Formula; System; Method; Remark; IAO partial charge on N in the ground state [e]
Si3N4 capped with SiO2; "N atom (bonded to 2 Si at 1.67 to 1.73 Å and 1 Al at 1.85 Å; bonded to the added Al; 2.9 Å into the amorphous Si3N4 from the interface) at a Si dangling bond (backed by three N) with Al in place of the Si (charge -3; spin moment 1 μB; 2.1 Å into the amorphous Si3N4 from the interface) in a stack"; HSE06; one small model of the interface; -1.15